crystal & theory & ⁴T_2g ← ⁴A_2g absorption maximum [eV] & Stokes shift of the ⁴T_2 emission [eV] & emission photon energy [eV] \\
\hline
Mn(IV) impurity center in a K₂SiF₆ host under 7 GPa of applied pressure & our DFT code and PySCF (periodic CASCI) & 2.582 & 0.404 & 1.811 \\